At the harmonic transition-state theory on r²SCAN+rVV10//rev-vdW-DF2 level, the reaction CuI* → Cu* + I* on Al-terminated θ-CuAl2(001) precovered with 6.8 I per nm² (in-plane cell area 1.46 nm²) (remark: the same calculation in rev-vdW-DF2 missed its lab check on clean surfaces' barriers; the surface itself rearranges; an adsorbed atom has sunk below the surface; an adsorbed state may be short-lived; the saddle has no imaginary mode on a rigid slab; the saddle is mainly another motion than the bond's breaking; may be too fast, as any rise to the separated fragments isn't counted; a reactant or product has no intact minimum) shows a log10 of the backward rate constant in s⁻¹ (300 °C, per site at unit coverages) of 9.7.